Computed values

- a-In–Ga–Zn–O with cation ratio In:Ga:Zn = 1:3:2, Zn atom (neighbours O at 2.00, 2.05, 2.06, 2.10 and 2.12 Å; nearest metal Ga at 2.96 Å), quenched, defect-free, sample ID 4: r2SCAN ΔSCF (remark: not checked against measurements; a learned potential made the glass) Zn 2p binding energy relative to the average for zinc in the defect-free film -0.22 eV
- Au2Be in I4/mmm, (111) top surface, current along [1-10], single crystal with fully diffuse surfaces: r2SCAN + a Boltzmann size-effect model (remark: not checked against measurements; its bulk resistivity comes from a calculation that missed its lab check) electrical resistivity as a 5 nm thin film at 295 K 16.6 μΩ cm, electrical resistivity as a 10 nm thin film at 295 K 12.4 μΩ cm, electrical resistivity as a 20 nm thin film at 295 K 10.2 μΩ cm
- dried a-SiO<sub>2</sub> slab with a free OH coverage of 1.4 nm⁻² and strained Si exposed at the surface, C atom (bonded to 3 H and N; C-N 1.50 Å) of intact adsorbed Hf(NEtMe)4, at a coverage of 0.69/nm²: HSE06 ΔSCF on r2SCAN+rVV10 geometries (remark: not checked against measurements; one small patch, and a learned potential made the glass; the surface is metastable, as it has a lower form; at best metastable, as a reacted form is lower) C 1s core-level shift relative to C bonded to 3 H and one N in gas-phase Hf(NEtMe)4 0.73 eV
- non-crystalline In-Ga oxide of metal composition In:Ga = 1:5, O atom (bonded to 1 In and 2 Ga; 2.53 Å from the defect) at an O vacancy holding two H (charge 0; as two H on metals; the missing O was bonded to 3 Ga; nearest metals Ga at 2.0 Å, Ga at 2.0 Å, Ga at 2.5 Å, Ga at 3.2 Å and Ga at 3.6 Å): r2SCAN meta-GGA (remark: not checked against measurements; a learned potential made the glass; with the core hole its sign may differ) initial-state O 1s binding energy relative to the average for oxygen in the defect-free film -0.18 eV, O 1s binding energy shift without final-state effects, relative to the same atom in the absence of the defect -0.16 eV
- anatase TiO2 with 1 Al for Ti and 1 interstitial Li in 8 formula units, lowest arrangement found, stress-free, space group P222, the ideal anatase cell's axes a ≤ b: DFT (PBEsol) (remark: not checked against measurements) length of lattice vector a 3.785 angstrom, b-axis length 3.785 angstrom, unit-cell edge length c 9.421 angstrom, volume per formula unit 33.75 Å³, maximum deviation of the cell angles from 90° 0.2 deg
- hydroxylated cubic bixbyite In<sub>2</sub>O<sub>3</sub>(111) with 3.4 bridging OH groups per nm², reaction O-H* + MoO2Cl2 → O-MoO2Cl* + HCl (first ligand exchange), A = 1.78 nm² per surface cell: r2SCAN+rVV10 (remark: this method missed its lab check on barriers) transition-state energy relative to the separated reactants -1.30 eV, E<sub>a</sub>,rev (from adsorbed products) 0.15 eV
- a-In-Ga-O (In:Ga = 3:1) containing an O_i defect, where, in charge state 0, a peroxide bond joins an O bound to Ga (2.07 Å) and In (2.25, 2.61 Å) with an O bound to In (2.05, 2.19 Å), E<sub>F</sub> at the conduction band bottom, referenced to half the energy of O<sub>2</sub>: r2SCAN meta-GGA (remark: a learned potential made the glass; not checked against measurements, and a related check on crystals missed; a single hole may be bound too weakly; one site in one model) formation energy at charge -1 0.66 eV
- reaction Ru(cod)(CO)3* + O* → Ru(cod)(CO)2* + CO2* on Ru(0001), cod: 1,5-cyclooctadiene: harmonic transition-state theory on rev-vdW-DF2 (remark: this method missed its lab check on barriers; only an estimate, as no saddle converged) log10 of the reverse rate constant in s⁻¹ at 300 °C, per site at unit coverages 4.9
- a-HfO<sub>2</sub> with an OH site density of 6.7 sites/nm², reaction [C2H3O2]* + Hf(MeCp)2Me(OMe) → Me* + [C2H3O2]Hf(MeCp)2(OMe)* (Hf(MeCp)2Me(OMe) = methoxo(methyl)bis(methylcyclopentadienyl)hafnium) at a full inhibitor layer of acetic acid (bound by AcOH + OH* → C2H3O2* + H2O; 6.7 per nm²), 1.19 nm² supercell, gas pressure 10 Pa: transition-state theory on ωB97M-V//r2SCAN+rVV10 (remark: not checked against measurements; one patch of a glass that a learned potential made; other bonds change too; with estimated vibrations) Arrhenius activation energy at 250 °C, relative to the adsorbed state 1.91 eV, lg(k/s⁻¹) for the reaction starting from the adsorbed state, 250 °C -7.6, log10 of the reverse rate constant in s⁻¹ at 250 °C 10.7, log10 of the gross forward rate per site in s⁻¹ at 250 °C, not corrected for the reverse reaction -13.5
- AlH<sub>2</sub>(acac) adsorbed on Al/Co-terminated CoAl(110), acac: acetylacetonate: detailed balance with unit sticking on optB88-vdW//rev-vdW-DF2 (remark: the same calculation in rev-vdW-DF2 missed its lab check on binding energies; some starts fell apart, so it may be short-lived) desorption rate constant at 200 °C, log10(k/s⁻¹) -17.3, desorption rate constant at 300 °C, log10(k/s⁻¹) -11.2, desorption rate constant at 400 °C, log10(k/s⁻¹) -6.9
- underdense amorphous InGaZnO<sub>4</sub> of density 4.75 g/cm³, Zn atom (neighbours O at 1.89, 1.92, 1.99 and 2.14 Å; nearest metal Zn at 2.73 Å; 2.5 Å from the defect) at an O vacancy holding two H (charge +1; as two H on metals; the missing O was bonded to 1 In and 3 Zn; nearest metals Zn at 1.8 Å, In at 2.0 Å, Zn at 2.1 Å, Zn at 3.0 Å and Zn at 3.1 Å): LAK on r2SCAN geometries (remark: a learned potential made the glass; the structure isn't a minimum in HSE06; this form is never the stable one in HSE06) s contribution to the local spin moment in the PAW sphere -0.002 electrons, p-orbital spin population in the atom's PAW sphere -0.003 electrons, atomic d spin population ρ<sub>d</sub> within the PAW radius 0.005 electrons
- pre-reaction complex of the gas-phase protolysis Al(CH3)2Cl + (CH3)2NNH2 → Al(CH3N(CH3)NH)(CH3)2 + HCl, spin multiplicity 1: ωB97M-V//ωB97X-D3(BJ) (remark: not checked against measurements) enthalpy relative to the separated reactants at 298 K -132.3 kJ mol⁻¹
- SiCl4 adsorbed on fluorinated α-Al2O3(0001), with 5.1 terminal F and 5.1 bridging F per nm², coverage 0.73 per nm², intact: r2SCAN+rVV10 Bader net charge on the adsorbed molecule or its fragments 0.03 e, shift in the local vacuum level above the surface upon adsorption -0.36 eV
- the gas-phase dissociative ionization e⁻ + V(O)H2 → VH2 + O⁺ + 2 e⁻: r2SCAN-D4//ωB97X-D3(BJ) (remark: not checked against measurements) thermodynamic threshold energy at 0 K 20.32 eV
- wurtzite AlN doped with Be on 12.5% of cation sites and charge-compensated by vacancies on 4.17% of the N sites, fully relaxed Al<sub>42</sub>Be<sub>6</sub>N<sub>46</sub> supercell, one special quasi-random structure: r2SCAN meta-GGA piezoelectrically stiffened longitudinal sound velocity along the c axis 10.91 km s⁻¹
- solid Mo(C4H7)(C5H5)(CO)2 (C4H7 has SMILES C=C([CH2-])C), molecular crystal, space group P21/c, 4 formula units per primitive cell, hypothetical packing copied from the Cr analogue: rev-vdW-DF2 average length of the Mo–C bonds 2.263 angstrom, shortest O···H contact between neighbouring molecules 2.33 angstrom, shortest C···H contact between neighbouring molecules 2.64 angstrom, smallest intermolecular C–C separation 3.41 angstrom